Computed values

Crystal	Space group	Method	Calculated band gap [eV]
ZrAuCu4	No. 216	r²SCAN+SOC	0.00